Computed values

Formula	Symmetry	Method	Lattice parameter along the a axis [angstrom]	Unit-cell edge length c [angstrom]
Zr2TiIn	P4/mmm	r²SCAN	4.383	4.346